Computed values

Formula & Symmetry & Case & Functional & Result \\
\hline
nickel(II) orthosilicate & Fd-3m & ferromagnetically ordered & LDA (VWN) & calculated band gap 0.46 eV \\
Cu$_{6}$SeS$_{5}$ & P3m1 & pressurized to 3 GPa & DFT (PBE) & volumetric change -3.642 % \\
ZnSiO3 & Ibam & - & DFT (PBEsol) & first-shell Si bond distance (max.) 1.633 Å \\
GeSi$_{2}$O$_{6}$ & C2 & uniaxial strain ∥ [001]: +2% & DFT-LDA & calculated band gap 4.35 eV \\